W4Te3Se5 in Cm by DFT (PBEsol) → calculated smallest direct gap 1.037 eV
monoclinic Mo3SSe5 in Cm by r2SCAN+D3(BJ) → formation energy -0.80 eV/atom